According to r2SCAN, an O atom (bonded to 1 In and 2 Ga; 3.63 Å from the defect) at interstitial H (charge -1; as a hydroxyl; nearest metals In at 2.6 Å, In at 2.7 Å, In at 2.7 Å, In at 2.8 Å and In at 2.9 Å) in amorphous InGaZnO_x (In/Ga/Zn molar ratio 2/3/1) (remark: not checked against measurements; a learned potential made the glass; it may ionize in a larger cell; metals trap two of the electrons, and in HSE06 such forms are almost never as stable as charge +1; includes a lasting rearrangement of the glass; without the cell's charged background, about 0.2 eV higher per unit of positive charge; with the core hole its sign may differ) has an initial-state O 1s core-level shift (CLS) from the mean O binding energy in the defect-free film of -0.43 eV and an initial-state ΔBE(O 1s) vs. the same atom without the defect of -0.10 eV.

According to r2SCAN, an O atom (bonded to 3 Ga; 2.78 Å from the defect) at interstitial H (charge -1; as a hydroxyl; nearest metals Ga at 2.4 Å, Ga at 2.5 Å, Ga at 2.5 Å, Ga at 2.7 Å and Ga at 2.9 Å) in amorphous Ga-Zn mixed oxide with a molar Ga-to-Zn ratio of 5:1 (remark: not checked against measurements; a learned potential made the glass; metals trap two of the electrons; includes a lasting rearrangement of the glass; without the cell's charged background, about 0.2 eV higher per unit of positive charge; with the core hole its sign may differ) has an initial-state O 1s core-level shift (CLS) from the mean O binding energy in the defect-free film of 0.83 eV and an initial-state ΔBE(O 1s) vs. the same atom without the defect of 0.11 eV.